Computed values

Formula, Symmetry, System, Functional, Remark, Result
tungsten atom in place of aluminum at the Σ5 [001](210) symmetric tilt grain boundary in L12 Al3Sc, -, "substituting on the most open Al site, one solute atom per 1.12 nm²", DFT-r2SCAN, not checked against measurements, "segregation energy E_seg (zero: solute substituting in bulk Al3Sc, negative: bound) -0.47 eV"
gaseous NbH2(SiH3)Cp2, -, -, ωB97X-D3(BJ), -, permanent dipole moment 3.93 D
Ga-doped wurtzite Al0.75Sc0.25N with Ga on 8.33% of cation sites, -, "(0001) film at -3% biaxial strain, one quasi-random Al32Sc12Ga4N48 cell, uniform polarization reversal through the layered hexagonal structure", r2SCAN+rVV10, -, transition-state cell volume normalized per cation site 19.97 Å³; transition-state c/a ratio 1.508; calculated electronic band gap (at the transition state) 2.41 eV
organosilicate glass (SiCOH) with CH3/Si = 1/3 (Si30C10O55H30 model), -, "one NH3 molecule, at one cell's lowest site, centred 2.68 Å from the nearest atom of the undisturbed glass, closest contact H to H 2.51 Å, at rest", r2SCAN+rVV10, the glass is a bond-switching model, 7th highest harmonic eigenfrequency of the guest with the glass immobilised 290 cm⁻¹; 8th highest harmonic eigenfrequency of the guest with the glass immobilised 230 cm⁻¹; 9th highest harmonic eigenfrequency of the guest with the glass immobilised 170 cm⁻¹; 10th highest harmonic eigenfrequency of the guest with the glass immobilised 130 cm⁻¹; 11th highest harmonic eigenfrequency of the guest with the glass immobilised 100 cm⁻¹; 12th highest harmonic eigenfrequency of the guest with the glass immobilised 70 cm⁻¹
gas-phase ion-pair formation e⁻ + nBuNH2 → CH3CH2CH2CHNH2⁺ + H⁻ + e⁻, -, parent molecule: butylamine, PBE0-D3(BJ)//ωB97X-D3(BJ), not checked against measurements, 0 K thermochemical threshold energy 8.66 eV
tetragonal (P42/nmc) ZrO2 with S on 3.12% of the anion sites, -, "stress-free, Zr32O62S2 cell", r2SCAN+rVV10, "the tetragonal cell is distorted, and is tetragonal only on average", mean net Bader charge of Zr 2.67 e; mean net Bader charge of O -1.34 e; mean net Bader charge of S -1.11 e
tetragonal (P42/nmc) HfO2 with Gd on 3.12% of the cation sites and Nb on 3.12% of the cation sites, -, "stress-free, one quasi-random Hf30GdNbO64 cell", DFT-HSE06, not checked against measurements; 4f levels left out, calculated electronic band gap (counting any defect levels) 5.13 eV
an intermediate of the gas-phase ligand exchange YCl3 + BH3 → YHCl2 + BH2Cl, -, "singlet, with both the old and the new bonds", ωB97X-D3(BJ), -, Y-Cl internuclear distance for the bond broken in going from reactants to products 2.58 Å; Mayer bond order of the Y–Cl bond broken in the reaction 0.57; B-H internuclear distance for the bond broken in going from reactants to products 1.23 Å; Mayer bond order of the B–H bond broken in the reaction 0.79; Y–H distance (bond formed in the reaction) 2.32 Å; Mayer bond order (MBO) of the Y–H bond created during the reaction 0.18
the gas-phase dissociative electron attachment e⁻ + RuH(CO)2 → Ru(CO)2 + H⁻, -, -, B2GP-PLYP-D3(BJ)//ωB97X-D3(BJ), not checked against measurements, 0 K thermochemical threshold energy 1.85 eV
rhodium silicide, "P21/c, monoclinic", "r2SCAN structure, axes a < b < c", DFT-r2SCAN, -, ⟨v_F⟩ 3.90 ×10⁵ m/s
"hexafluorobutadiene adsorbed on Si(100)-(2×1), with one H on each dimer atom", -, "coverage 0.85 per nm², reacted: split into C4F5 (on Si) and F (on Si), 1 C-F bond opened", rev-vdW-DF2//r2SCAN+rVV10, not checked against measurements; other products may be lower, reactive adsorption energy from the gas (negative if exothermic) -2.30 eV
W monovacancy in a-W39Si23N38, -, mean over sites, PBEsol on r2SCAN geometries, not checked against measurements; a learned potential made the glass; sites were chosen for an easy hop of the host's atom, migration barrier for a neighbouring W atom jumping into the vacancy 1.43 eV
self-trapped-hole peroxide center with net charge +2 in amorphous In-Zn mixed oxide ([In]:[Zn] = 1:3), -, "on atoms within a few Å of an O site at the top of the valence band, originally bonded to Zn at 1.93 Å, Zn at 1.96 Å, Zn at 1.97 Å, Zn at 2.01 Å", HSE06 (relaxed in HSE06), "a learned potential made the glass; not checked against measurements, and a related check on crystals missed; one site in one model", effective correlation energy U -0.51 eV
single Sn atom on a freestanding h-BN monolayer with a tetravacancy made by removing one boron atom and its three nearest neighbours, -, -, r2SCAN+rVV10, not checked against measurements; a trap on the path costs more to leave; assumes that the spin changes freely, barrier to cross the sheet from its landing position 1.32 eV
oxygen vacancy in amorphous In–Ga–Zn–O (In:Ga:Zn = 4:1:1), -, 174-atom sample no. 6, r2SCAN + transition-state theory, a learned potential made the glass; not checked against measurements, "Arrhenius E_a of defect diffusivity D, charge +2, 100–400 °C 0.78 eV; log10 of the Arrhenius prefactor of the diffusivity in cm²/s for charge +2 between 100 and 400 °C -2.2"
Ti(CH3CH(CH2)CH3)I3 adsorbed on Al-terminated γ-TiAl(110), -, -, r2SCAN+rVV10//rev-vdW-DF2, the same calculation in rev-vdW-DF2 missed its lab check; the slab's lower magnetic state isn't used, "formation energy ΔE_f with respect to solid titanium and gaseous CH4, HI and H2 -3.22 eV"